According to r²SCAN+rVV10, one He atom in vitreous La2O3 (energetically preferred site in one glass model, centered 2.63 Å from the nearest atom of the unperturbed network, closest approach He–O at 2.67 Å, guest at rest) (remark: a learned potential made the glass; a structure isn't fully relaxed) has a Bader charge of He of -0.03 e, a largest displacement of an atom of the glass of 0.04 Å and a strain energy of the glass of 0.00 eV.